At the r2SCAN meta-GGA level, the Ca3Pd15Ag2 (601) surface (Cmmm) shows a surface energy per unit area of 1.33 J/m^2. According to r2SCAN meta-GGA, SmFe2Si2 (I4/mmm) (no spin) has a volume of 15.2 A^3/atom. According to RPBE, the (100) surface of RhTe2 (Pa-3) has an E_ad of C using RPBE of 4.35 eV, a CH3 adsorption energy using the revised PBE functional of Hammer, Hansen and Nørskov of 1.09 eV and a RPBE adsorption energy of C relative to that of CH3 of 3.27 eV. According to HSE06 hybrid DFT, CaHfO3 (R-3) has a calculated energy gap of 6.69 eV. At the RPBE level, the CrB-type manganese monoboride (111) surface (slab: large) shows an E_ad of H using RPBE of -0.34 eV, an E_ad of N using RPBE of -0.60 eV and a RPBE adsorption energy difference E_ads(H) − E_ads(N) of 0.25 eV. At the r2SCAN+rVV10 level, In2Ru2O7 (Fd-3m) shows an E_f of -1.50 eV atom⁻¹. According to r2SCAN meta-GGA, nickel metasilicate (R-3) has a largest local moment of 1.64 Bohr magnetons, a saturation magnetisation μ_0M_s of 0.00 T and a ferromagnetic stabilization energy relative to the lowest competing magnetic order of -6 meV per magnetic atom. At the r2SCAN meta-GGA level, Ba2PbTiO6 (Fm-3m) shows a volume of 14.1 A^3/atom. At the r2SCAN meta-GGA level, indium phosphate (Pmn2_1) shows a D_calc of 4.75 g/cm3, an E_compound − E_competing phases of 22 meV/atom and a cohesive energy of the solid of 5.09 eV atom⁻¹. In experiments on InPO4 (orthorhombic, Cmcm), the density is 4.9 g/cm³ (298 K). At the r2SCAN meta-GGA level, the B2Te3O12 (0001) surface (R-3m) shows an E_vac − E_VBM of 8.38 eV. According to HSE06 hybrid DFT, SrGa2Si2O8 feldspar has a calculated energy gap of 5.86 eV. At the HSE06 with spin-orbit coupling level, CaSnTe2 (R-3m) shows a calculated energy gap of 1.31 eV. At the HSE06 hybrid DFT level, Sc2Se3 (Fddd) shows a calculated energy gap of 1.38 eV. Experimentally, it has a band gap of 2.13 eV. According to r2SCAN meta-GGA, LiCo14Ni6 (P-3m1) has a bulk modulus K of 196 GPa. According to r2SCAN meta-GGA, NdCo4B (P6/mmm) (remark: 4f moments left out; the magnetic order is undecided) has a largest local moment of 1.93 Bohr magnetons, a saturation magnetisation μ_0M_s of 0.67 T and an abs(P(E_F)) of 31 %. Experiment gives NdCo4B (P6/mmm) an ordered moment of 2 μB (for Nd, 2 K, 1b site) and a saturation moment per atom of 0.967 μB (CeCo4B type, 4.2 K). According to r2SCAN meta-GGA, Zr3Ni (Cmcm) has a bulk modulus K of 105 GPa.